transition-state theory on rev-vdW-DF2//r²SCAN+rVV10 gives the etch step (*C)3Si• + C2F6(g) → (*C)3SiF + CF3(CF2)(g) (the dangling bond taking F from C2F6) on (0001)-oriented 4H-SiC in which every outermost silicon atom carries one hydrogen atom (supercell cross-section 0.98 nm²) (remark: r2SCAN+rVV10 missed its lab check on barriers; on the hexagonally stacked one of this polytype's two terraces; semilocal DFT tends to lower or remove radicals' barriers) a log10 of the rate of crossing the barrier in s⁻¹ (from the gas at 1 Torr, per free site, 25 °C) of -7.4, a log10 of the rate of crossing the barrier in s⁻¹ (from the gas at 1 Torr, per free site, 250 °C) of -3.3, a log10 of the rate of crossing the barrier in s⁻¹ (from the gas at 1 Torr, per free site, 600 °C) of -0.9, a log10 of the rate constant of crossing the barrier in s⁻¹ (from the adsorbed state, 25 °C) of 1.2 and a log10 of the rate constant of crossing the barrier in s⁻¹ (from the adsorbed state, 250 °C) of 6.1. transition-state theory on rev-vdW-DF2//r²SCAN+rVV10 gives the etch step HF(g) → F (on 1 Ru) + H (on 3 Ru) (HF breaking its H-F bond) on bare Ru(10-10) (0.92 nm² cell) (remark: not checked against measurements; its electronic state is in doubt; r2SCAN+rVV10's magnetism here may be an artefact) a log10 of the rate of crossing the barrier in s⁻¹ (from the gas at 1 Torr, per free site, 600 °C) of 4.5, a log10 of the rate constant of crossing the barrier in s⁻¹ (from the adsorbed state, 25 °C) of 10.5, a log10 of the rate constant of crossing the barrier in s⁻¹ (from the adsorbed state, 250 °C) of 11.2 and a log10 of the rate constant of crossing the barrier in s⁻¹ (from the adsorbed state, 600 °C) of 11.6. transition-state theory on rev-vdW-DF2//r²SCAN+rVV10 predicts that the ligand transfer F* + BCl3 → Cl* + BFCl2, which hands Cl to the added Zr atom (originally bonded to 6 F) on β-ZrF$_{4}$(100) decorated with a single ZrF$_{4}$ unit (1.54 nm^2 surface supercell) (remark: r2SCAN+rVV10 missed its lab check on barriers) has a log10 of the rate of crossing the barrier in s⁻¹ (from the gas at 1 Torr, per free site, 150 °C) of 2.2, a log10 of the rate of crossing the barrier in s⁻¹ (from the gas at 1 Torr, per free site, 250 °C) of 2.0 and a log10 of the rate of crossing the barrier in s⁻¹ (from the gas at 1 Torr, per free site, 350 °C) of 1.8. transition-state theory on r²SCAN+rVV10 predicts that the etch step COF2(g) → COF (near the surface, with no covalent bond to it) + F (on 3 Mo) (COF2 breaking its C-F bond) on monolayer MoS2, with one top S in 16 missing (1.40 nm² cell) (remark: not checked against measurements) has a log10 of the rate of crossing the barrier in s⁻¹ (from the gas at 1 Torr, per free site, 25 °C) of -19.8, a log10 of the rate of crossing the barrier in s⁻¹ (from the gas at 1 Torr, per free site, 250 °C) of -10.0, a log10 of the rate of crossing the barrier in s⁻¹ (from the gas at 1 Torr, per free site, 600 °C) of -4.6, a log10 of the rate constant of crossing the barrier in s⁻¹ (from the adsorbed state, 25 °C) of -13.4, a log10 of the rate constant of crossing the barrier in s⁻¹ (from the adsorbed state, 250 °C) of -2.2 and a log10 of the rate constant of crossing the barrier in s⁻¹ (from the adsorbed state, 600 °C) of 3.9. transition-state theory on RPBE//r²SCAN+rVV10 predicts that the reaction O-H* + InCp → O-In* + CpH (first ligand exchange) on amorphous InGaZnO4 with 6.9 OH per nm² (1.16 nm² cell) (remark: r2SCAN+rVV10 missed its lab check on barriers; a higher saddle may lie on the way; one patch of a glass that a learned potential made) has a log10 of the rate of crossing the barrier in s⁻¹ (from the gas at 1 Torr, per free site, 100 °C) of -8.6, a log10 of the rate of crossing the barrier in s⁻¹ (from the gas at 1 Torr, per free site, 200 °C) of -6.5, a log10 of the rate of crossing the barrier in s⁻¹ (from the gas at 1 Torr, per free site, 300 °C) of -5.1 and a log10 of the rate of crossing the barrier in s⁻¹ (from the gas at 1 Torr, per free site, 400 °C) of -4.1. transition-state theory on RPBE//r²SCAN+rVV10 predicts that the reaction H2(g) → H* + H* (dissociative adsorption) at the two atoms of one dimer (bare As and bare As) on clean AlAs(001)-c(4×4)β (the dimer is the middle one of its block, 1.28 nm² cell) (remark: r2SCAN+rVV10 missed its lab check on barriers) has a log10 of the rate of crossing the barrier in s⁻¹ (from the gas at 1 Torr, per free site, 400 °C) of -12.4, a log10 of the rate of crossing the barrier in s⁻¹ (from the gas at 1 Torr, per free site, 550 °C) of -9.4 and a log10 of the rate of crossing the barrier in s⁻¹ (from the gas at 1 Torr, per free site, 700 °C) of -7.3. transition-state theory on HSE06-D3(BJ)//r²SCAN+rVV10 with a CCSD(T) cluster correction gives the etch step (*O)2SiF2 + CF2(g) → (*O)SiF2-CF2-*O (CF2 inserting into the Si-O back bond; once the site has reacted with 1 HF) on SiO$_{2}$ (amorphous, F coverage 4.1 nm⁻²) (initial-state bond distances from one Si at the site: 1.56 and 1.57 Å to F, 1.60 and 1.60 Å to O, with the 1.60 Å bond breaking, surface cell of 1.45 nm²) (remark: r2SCAN+rVV10 missed its lab check on barriers; one patch of a glass that a learned potential made; one site of one small amorphous model; the surface is metastable, as it has a lower form) a log10 of the rate of crossing the barrier in s⁻¹ (from the gas at 1 Torr, per free site, 25 °C) of -12.5, a log10 of the rate of crossing the barrier in s⁻¹ (from the gas at 1 Torr, per free site, 250 °C) of -6.8, a log10 of the rate of crossing the barrier in s⁻¹ (from the gas at 1 Torr, per free site, 600 °C) of -3.6, a log10 of the rate constant of crossing the barrier in s⁻¹ (from the adsorbed state, 25 °C) of -5.4 and a log10 of the rate constant of crossing the barrier in s⁻¹ (from the adsorbed state, 250 °C) of 1.4. transition-state theory on HSE06-D3(BJ)//r²SCAN+rVV10 with a CCSD(T) cluster correction predicts that the etch step Br2(g) → Br (held as an anion, near the surface but with no covalent bond to it) + Br (on a further Si and its neighbour Si), with the surface's Si-Si parted (the first reaction of Br2 near the Si-Si chain bond of (*Si)(*SiH)2SiBr) on Si(110) surface with each topmost Si atom bonded to one H atom (supercell cross-section 1.25 nm²) (remark: r2SCAN+rVV10 missed its lab check on barriers; a lower path may exist; another bond may react more easily) has a log10 of the rate of crossing the barrier in s⁻¹ (from the gas at 1 Torr, per free site, 25 °C) of -13.5, a log10 of the rate of crossing the barrier in s⁻¹ (from the gas at 1 Torr, per free site, 250 °C) of -6.8, a log10 of the rate of crossing the barrier in s⁻¹ (from the gas at 1 Torr, per free site, 600 °C) of -3.1, a log10 of the rate constant of crossing the barrier in s⁻¹ (from the adsorbed state, 25 °C) of -8.4, a log10 of the rate constant of crossing the barrier in s⁻¹ (from the adsorbed state, 250 °C) of 0.4 and a log10 of the rate constant of crossing the barrier in s⁻¹ (from the adsorbed state, 600 °C) of 5.1. transition-state theory on RPBE//r²SCAN+rVV10 gives the ligand transfer F* + HCOOH → HCOO* + HF, which hands HCOO to a top Sc atom (originally bonded to 5 F) on 5-fold site on the ScF$_{3}$(100) surface (1.62 nm^2 surface supercell) (remark: r2SCAN+rVV10 missed its lab check on barriers; a lower path may exist) a log10 of the rate of crossing the barrier in s⁻¹ (from the gas at 1 Torr, per free site, 350 °C) of -8.1, a log10 of the rate constant of crossing the barrier in s⁻¹ (from the adsorbed state, 150 °C) of -10.3, a log10 of the rate constant of crossing the barrier in s⁻¹ (from the adsorbed state, 250 °C) of -5.9 and a log10 of the rate constant of crossing the barrier in s⁻¹ (from the adsorbed state, 350 °C) of -3.0. transition-state theory on RPBE//r²SCAN+rVV10 gives the etch step (*N)SiCl3 + HCl(g) → *NH + SiCl4(g) (HCl breaking the last Si-N back bond; once the site has reacted with 2 HCl) on β-phase Si$_{3}$N$_{4}$ (0001) surface functionalized with chlorine at 6.0 atoms/nm² and NH at 6.0 groups/nm² (supercell cross-section 1.50 nm²) (remark: r2SCAN+rVV10 missed its lab check on barriers; includes the strain of a crowded layer) a log10 of the rate of crossing the barrier in s⁻¹ (from the gas at 1 Torr, per free site, 25 °C) of -27.2, a log10 of the rate of crossing the barrier in s⁻¹ (from the gas at 1 Torr, per free site, 250 °C) of -14.6 and a log10 of the rate of crossing the barrier in s⁻¹ (from the gas at 1 Torr, per free site, 600 °C) of -7.7. transition-state theory on ωB97M-V//r²SCAN+rVV10 predicts that the ligand transfer F* + SiBr4 → Br* + SiFBr3, which hands Br to a top Al atom (originally bonded to 4 F and 2 O) on AlOF in the amorphous phase (1.39 nm^2 surface supercell) (remark: r2SCAN+rVV10 missed its lab check on barriers; a lower path may exist; one site of one small amorphous model; the barrier may be largely the molecule's release from another site; the starting site has a lower form) has a log10 of the rate of crossing the barrier in s⁻¹ (from the gas at 1 Torr, per free site, 150 °C) of -8.7, a log10 of the rate of crossing the barrier in s⁻¹ (from the gas at 1 Torr, per free site, 250 °C) of -7.0, a log10 of the rate of crossing the barrier in s⁻¹ (from the gas at 1 Torr, per free site, 350 °C) of -5.9, a log10 of the rate constant of crossing the barrier in s⁻¹ (from the adsorbed state, 150 °C) of -4.0, a log10 of the rate constant of crossing the barrier in s⁻¹ (from the adsorbed state, 250 °C) of -1.0 and a log10 of the rate constant of crossing the barrier in s⁻¹ (from the adsorbed state, 350 °C) of 1.1. transition-state theory on RPBE//r²SCAN+rVV10 predicts that the ligand transfer F* + SiI4 → I* + SiFI3, which hands I to a top La atom (originally bonded to 9 F) on LaF3(0001) (1.33 nm² cell) (remark: r2SCAN+rVV10 missed its lab check on barriers; other bonds change too; this method's largest rise lies between other states) has a log10 of the rate of crossing the barrier in s⁻¹ (from the gas at 1 Torr, per free site, 150 °C) of -14.6, a log10 of the rate of crossing the barrier in s⁻¹ (from the gas at 1 Torr, per free site, 250 °C) of -11.8 and a log10 of the rate of crossing the barrier in s⁻¹ (from the gas at 1 Torr, per free site, 350 °C) of -9.9.